DFT results

* Tl$_2$MgSr [Fm-3m]: DFT (PBEsol) ΔH$_f$ -0.3 eV per atom
* SnPtSe4 [P2/m]: DFT (PBEsol) ΔH$_f$ -0.2 eV per atom
* Sn$_6$NiCoRe$_4$ [Immm]: DFT-LDA (remark: doubtful: it includes the strain energy of another functional's geometry) ΔH$_f$ 0.2 eV per atom
* CsIrSe2 [R3m]: DFT (PBEsol) ΔH$_f$ -0.6 eV per atom
* AuN2Te [P-1]: r²SCAN+D3(BJ) ΔH$_f$ 0.0 eV per atom
* W$_5$Ta$_2$ [I4/mmm]: DFT (PBEsol) ΔH$_f$ -0.1 eV per atom
* ZnBe$_5$ [F-43m]: TPSS ΔH$_f$ 0.1 eV per atom
* beta-CdP2 [P43212]: DFT (PBEsol) ΔH$_f$ -0.1 eV per atom
* Al$_3$BP$_4$ [R3m]: MACE-MPA-0 (machine-learned potential) ΔH$_f$ -0.4 eV per atom
* Al$_5$GaN$_5$As [Cm]: PET-OMAD-S (machine-learned potential) ΔH$_f$ -1.0 eV per atom
* Mg$_2$SiO$_4$ [Fd-3m]: MACE-MPA-0+D3(BJ) (machine-learned potential) ΔH$_f$ -3.0 eV per atom [expt.: formation enthalpy = -2133 kJ/mol (γ, 298 K)]
* Ir$_4$YMg [F-43m]: DFT (PBEsol) ΔH$_f$ -0.5 eV per atom
* LiBC$_4$As$_4$ [P-43m]: PET-OMat-S (machine-learned potential) ΔH$_f$ 1.1 eV per atom
* NaCaAlH6 [F-43m]: DFT (PBEsol) ΔH$_f$ -0.3 eV per atom
* Zn$_2$MgK$_2$Se$_4$ [C2/m]: AM05 (remark: doubtful: it includes the strain energy of another functional's geometry) ΔH$_f$ -1.0 eV per atom
* YTi2Al9 [P-3m1]: r2SCAN meta-GGA ΔH$_f$ -0.4 eV per atom
* Fe$_6$SiGe$_2$ [P-62m]: WC (remark: doubtful: it includes the strain energy of another functional's geometry) ΔH$_f$ -0.2 eV per atom
* Mo2 S1 Se1 Te2 [Pm]: r²SCAN+rVV10 ΔH$_f$ -0.5 eV per atom
* RbPS3 [Immm]: DFT-LDA (remark: doubtful: it includes the strain energy of another functional's geometry) ΔH$_f$ -0.8 eV per atom
* BaCoAsO6 [P312]: r²SCAN+rVV10 ΔH$_f$ -1.7 eV per atom
* VZrSb [I4/mmm]: PET-OMat-S (machine-learned potential) ΔH$_f$ -0.4 eV per atom
* In$_2$Zr$_4$BC [P-3m1]: MACE-MPA-0 (machine-learned potential) ΔH$_f$ -0.6 eV per atom
* MgLiNaCl$_4$ [P2/m]: DFT (PBEsol) ΔH$_f$ -1.9 eV per atom
* In3Al2P3As2 [Imm2]: MS2 (remark: doubtful: it includes the strain energy of another functional's geometry) ΔH$_f$ -0.4 eV per atom